When the vacancy-mediated jump of one Ga solute atom into an adjacent vacant Cu site in Cu (#225) (hop length 2.53 Å, hop vector (0, 0.5, 0.5) in units of the lattice vectors a, b, c) is calculated with PBEsol + a wind-force scattering model (remark: the same calculation in r2SCAN missed its lab check), the electron-wind coefficient K, the wind's effective charge times the resistivity (negative if pushed along the electron flow) (current along the jump) is -151 μΩ cm.